DFT results

Formula	Symmetry	System	Theory	Remark	Result
aq. HO2⁻ oxidation of SiH(GeH3)2-GeH3 (Si-Ge bond, cluster model for SiGe)	-	3 extra explicit H2O, [etchant] = 1 M, multistep oxidation pathway	ωB97M-V/C-PCM//B3LYP-D4	this method missed its lab check; the change with temperature is unreliable; ωB97M-V's barriers for Ge and SiGe are far above those from measured etch rates	log10 of the Eyring rate per bond in s⁻¹ (80 °C, 1 mol/L of etchant) 3.8
gas-phase dissociative electron attachment e⁻ + RhCp(C2H4)2 → Rh(C2H4)2⁻ + Cp	-	-	r2SCAN-D4//ωB97X-D3(BJ)	not checked against measurements	thermochemical threshold energy at 0 K 2.29 eV
amorphous InGaZnO4 (a-InGaZnO4)	-	O atom (bonded to 2 In and 2 Ga; 3.84 Å from the defect) at interstitial H (charge +1; as a hydroxyl; nearest metals Ga at 2.3 Å, Zn at 2.6 Å, In at 2.8 Å, In at 2.9 Å and In at 3.0 Å)	LAK on r2SCAN geometries	such values missed their lab check; a learned potential made the glass; includes a lasting rearrangement of the glass	quadrupole coupling C_Q of ¹⁷O -3.03 MHz
polar Pca2₁ phase of HfO2 with 6.25 cat.% Ca and 6.25 cat.% Mo	-	zero stress, single Hf28Ca2Mo2O64 SQS cell, homogeneous polarization switching with polar and spacer layers interchanged	r2SCAN+rVV10	another path to the same state is lower	volume per cation site (at the transition state) 35.33 Å³; calculated band gap (at the transition state) 2.6 eV
beta-silicon nitride	-	O_i-C_Si, charge -2, C1 symmetry, local vibrational mode: the 2nd highest of 2 found about its light atoms	PBEsol at r2SCAN's lattice	further local modes may be missing; may lie within the host's longitudinal optical band	harmonic wavenumber 1132 cm-1
gaseous CoHF	-	name: fluorohydridocobalt	ωB97X-D3(BJ)	-	Hirshfeld charge on the Co atom 0.52 e; Hirshfeld charge on the H atom -0.16 e; Hirshfeld charge on the F atom -0.36 e; Hirshfeld spin population on the Co atom 2.90; Hirshfeld spin population on the H atom 0.00; Hirshfeld spin population on the F atom 0.10
the gas-phase ion-pair formation e⁻ + W(CO)5(N2) → W(CO)4(N2)⁻ + CO⁺ + e⁻	-	-	PBE0-D3(BJ)//ωB97X-D3(BJ)	not checked against measurements	thermochemical threshold energy at 0 K 13.86 eV
gaseous SbFBr2	-	name: dibromofluoroantimony	ωB97M-V//ωB97X-D3(BJ)	not checked against measurements	vertical ionization energy 10.38 eV; adiabatic ionization energy 10.10 eV; vertical electron affinity 0.53 eV; adiabatic electron affinity 1.91 eV; anion vertical detachment energy 3.69 eV
2H-MoTe2	P63/mmc	Y on Mo's site	r2SCAN+rVV10 with HSE06 band edges	the carriers may be the host's own; this method missed its lab check on levels	zero phonon line (electron capture at charge 0) 0.72 eV; relaxation energy (electron capture at charge 0) 0.06 eV; emission width at 300 K (electron capture at charge 0) 0.13 eV
cyclo[CH2CHCHCHCHCH] adsorbed on Mo/N-terminated β-Mo2N(001)	-	-	rev-vdW-DF2	this method missed its lab check	formation energy (against CH4(g) and H2(g)) 4.04 eV
interstitially C-doped Σ3 (111)[1-10] symmetric tilt GB in bcc W	-	one C per 0.17 nm² of grain boundary, 0 K tensile test along the boundary normal without Poisson contraction, 30-site bicrystal, smallest width 4.5 Å, boundary separation 14 Å, strain referenced to the pristine bicrystal length, tensile positive	r²SCAN	a rearranged structure's, as it has already given way in part	normal stress (at 15% strain) 35.8 GPa; normal stress (at 18% strain) 39.9 GPa; normal stress (at 21% strain) 43.4 GPa; normal stress (at 24% strain) 46.1 GPa; normal stress (at 25.5% strain) 47.2 GPa
(101)-oriented alpha-cristobalite SiO2 with 4.9 Q3 Si-OH surface sites per nm²	-	band of the O-H stretch of hydrogen-bonded OH bonded to Si (the higher in wavenumber of 2 such; one mode per cell) at the reacting site after the step O-H* + SiMe2(NMe2)2 → O-SiMe(NMe2)2* + CH4, lateral cell size 1.6 nm²	PBEsol	the product may have lower forms	mean length of the stretching bonds 0.993 Å
*AlH3F + *RuF4 → *RuHF4 + *AlH2F on Al-terminated RuAl(100)	-	-	harmonic transition-state theory on rev-vdW-DF2	this method missed its lab check on barriers; the barrier may be too low, as DFT didn't follow the whole path	log10 of the forward rate constant in s⁻¹ (200 °C, per site at unit coverages) -5.0; log10 of the forward rate constant in s⁻¹ (300 °C, per site at unit coverages) -1.7; log10 of the forward rate constant in s⁻¹ (400 °C, per site at unit coverages) 0.6; log10 of the backward rate constant in s⁻¹ (300 °C, per site at unit coverages) 5.1
gas-phase dissociation TiCp(OH) → TiCp + OH	-	-	PBE0-D3(BJ)//ωB97X-D3(BJ)	not checked against measurements; a ground state's spin is unsure	bond dissociation energy at 0 K 5.35 eV
fragmentation [MgH]⁺ → [Mg]⁺ + H (gas phase)	-	-	ωB97M-V//ωB97X-D3(BJ)	not checked against measurements	dissociation energy at 0 K 1.99 eV
non-crystalline Si4O5N2	-	one NH3 molecule, bottleneck geometry for a single cell: centre to nearest atom of the empty glass 2.03 Å, ring composition 7 Si, 3 N and 4 O, shortest guest–glass separation H···O 1.94 Å	rev-vdW-DF2 on r2SCAN+rVV10 geometries	not checked against measurements; a learned potential made the glass; a lower path may be missing	barrier to permeation (highest point of the easiest path through the glass, relative to the free gas) 1.53 eV; barrier to diffusion (highest point of the easiest path through the glass, relative to the lowest site) 2.27 eV
H/Si(001)-(2×1)	-	reaction SnCl4(g) + H* → SnCl3* + HCl(g) (exchange with a surface group; the two bonds swap partners) at a surface Si atom, 2.36 nm² slab cell	transition-state theory on HSE06-D3(BJ)//r2SCAN+rVV10	not checked against measurements; a higher saddle may lie on the way; other bonds change too	log10 of the rate of crossing the barrier in s⁻¹ (from the gas at 1 Torr, per free site, 400 °C) -2.0; log10 of the rate of crossing the barrier in s⁻¹ (from the gas at 1 Torr, per free site, 600 °C) -1.0; log10 of the rate of crossing the barrier in s⁻¹ (from the gas at 1 Torr, per free site, 800 °C) -0.3; log10 of the rate of crossing the barrier in s⁻¹ (from the gas at 1 Torr, per free site, 1000 °C) 0.2; log10 of the rate constant of crossing the barrier in s⁻¹ (from the adsorbed state, 400 °C) 5.4; log10 of the rate constant of crossing the barrier in s⁻¹ (from the adsorbed state, 600 °C) 7.1
amorphous Ga2O3 (a-Ga2O3)	-	O atom (bonded to 4 Ga at 1.90 to 2.11 Å), undefected host, quenched structure no. 1	r2SCAN with semicore states	such values missed their lab check; a learned potential made the glass	quadrupole coupling C_Q of ¹⁷O 1.83 MHz
non-crystalline In-Zn oxide of metal composition In:Zn = 5:1	-	O atom (bonded to 3 In and 1 Zn; 2.85 Å from the defect) at an O vacancy holding one H (charge +1; as H on metal; the missing O was bonded to 3 In and 1 Zn; nearest metals In at 2.0 Å, Zn at 2.5 Å, In at 2.6 Å, In at 2.8 Å and In at 3.0 Å)	r²SCAN	not checked against measurements; a learned potential made the glass; without the cell's charged background, about 0.2 eV higher per unit of positive charge; with the core hole its sign may differ	initial-state O 1s binding-energy shift (relative to its element's mean in the defect-free film) 0.40 eV; initial-state O 1s binding-energy shift (relative to the same atom without the defect) 0.29 eV
w-Ga0.75Sc0.25N:La with La at 4.17% of cation sites	-	stress-free, one Ga34Sc12La2N48 SQS, homogeneous ferroelectric reversal along the path through the layered-hexagonal nonpolar reference	r2SCAN+rVV10	this method missed its lab check; real films switch at far lower fields	intrinsic coercive field from the path's steepest slope (forward) 25.0 MV/cm; intrinsic coercive field from the path's steepest slope (backward) 24.8 MV/cm
reaction Ru(CH2CHCHCH2)(PhEt)* + O* → Ru(cyclo[C(CH2CH2)CHCHCHCHCH])(CH2CHCHCH2)* + OH* on Ru(10-15)	-	PhEt: ethylbenzene	harmonic transition-state theory on rev-vdW-DF2	this method missed its lab check on barriers; only an estimate, as no saddle converged; further bonds break past the saddle	log10 of the forward rate constant in s⁻¹ (200 °C, per site at unit coverages) -5.2; log10 of the forward rate constant in s⁻¹ (300 °C, per site at unit coverages) -2.1; log10 of the forward rate constant in s⁻¹ (400 °C, per site at unit coverages) 0.0
Ni	Fm-3m	in shear on (111) along [11-2], other stresses relaxed	PBEsol	not checked against measurements	engineering shear strain at the peak stress 14 %
Ni(iPr-dad) adsorbed on Si-terminated NiSi2(111)	-	iPr-dad: 1,4-diisopropyl-1,4-diazabutadiene	rev-vdW-DF2	-	net Bader charge on the adsorbate -1.16 e; work function change on adsorption (one adsorbate per 1.54 nm²) -0.82 eV; highest harmonic wavenumber of the adsorbate 3070 cm-1
MoO2Br2* on H-precovered Mo(110), 10.7 H nm⁻²	-	simulation cell of 1.12 nm² in the surface plane	RPBE//rev-vdW-DF2	the same calculation in rev-vdW-DF2 missed its lab check on clean surfaces; it may split as it lands	adsorption energy (negative if bound) -2.34 eV; change in adsorption energy from the clean surface (positive if weaker) 0.96 eV
the gas-phase dissociative electron attachment e⁻ + P(O)H2 → P(O)H⁻ + H	-	-	CCSD(T)//ωB97X-D3(BJ)	not checked against measurements	thermochemical threshold energy at 0 K 1.01 eV
reaction Sc(C2H4)Cp2* → ScCp2* + C2H4* on Al/Sc-terminated Al3Sc(111)	-	-	harmonic transition-state theory on RPBE//rev-vdW-DF2	an earlier saddle may be higher; no saddle was found on the path	log10 of the forward rate constant in s⁻¹ (200 °C) 5.3; log10 of the forward rate constant in s⁻¹ (300 °C) 6.7; log10 of the forward rate constant in s⁻¹ (400 °C) 7.6; log10 of the backward rate constant in s⁻¹ (300 °C, per site at unit coverages) 9.1
unsupported 8-cation-layer slab model of the (110) surface of cubic fluorite CeO2 (Fm-3m)	-	surface loading of 1 NH3 for every 42 Å² of each face	PBEsol on r2SCAN+rVV10 geometries	not checked against measurements	surface energy (mean of both faces, relative to the crystal and free NH3 at 0 K) 0.9 J/m²; energy relative to the bulk cubic (fluorite, Fm-3m) phase and free NH3 at 0 K 285.1 meV per cation; energy change from the bare film (per NH3 taken up, negative if favorable) -0.720 eV
polar Pca2₁ Hf0.5Zr0.5O2 containing Dy on 6.25% of cation sites together with compensating O-site vacancies on 1.56% of O sites	-	no applied stress, one quasirandom Hf15Zr15Dy2O63 supercell, single-domain homogeneous reversal, Pbcm-mediated, O crossing from one side of the cation planes to the other	r2SCAN+rVV10	this method missed its lab check; real films switch at far lower fields	intrinsic coercive field from the path's steepest slope (forward) 17.2 MV/cm; intrinsic coercive field from the path's steepest slope (backward) 16.0 MV/cm
gas-phase dissociation ZrCpMe2 → ZrCpMe + CH3	-	-	B2GP-PLYP-D3(BJ)//ωB97X-D3(BJ)	not checked against measurements	bond dissociation energy at 0 K 2.96 eV
a-HfO2 slab with 6.7 surface OH per nm²	-	full inhibitor layer of benzenethiol (bound by PhSH + OH* → C6H5S* + H2O), supercell area 1.19 nm², surface density 4.2 molecules per nm²	r2SCAN+rVV10	one patch of a glass that a learned potential made; the full layer is unfavourable at 200 °C and 100 Pa	mean length of the S-Hf bonds to the surface 2.68 Å; mean Bader charge of a molecule's largest adsorbed fragment -0.61 e; change in the cell's dipole moment from the uninhibited surface (positive if its positive end points outward) -0.32 e Å
Br atom loss from gaseous NbOBr3 to form NbOBr2	-	-	ωB97M-V//ωB97X-D3(BJ)	not checked against measurements	bond dissociation energy at 0 K 3.62 eV
HfO2 + 3.12 at.% Ca (cation basis), orthorhombic Pbca, antipolar, with 1.56% of O sites empty to balance the dopant charge	-	Hf31CaO63 SQS supercell, one configuration, matched to the polar phase's (001) plane at +2% biaxial strain, own lowest-energy orientation	PBEsol	not checked against measurements	shortest edge of the pseudocubic cell 4.927 Å; middle edge of the pseudocubic cell 5.122 Å; longest edge of the pseudocubic cell 5.337 Å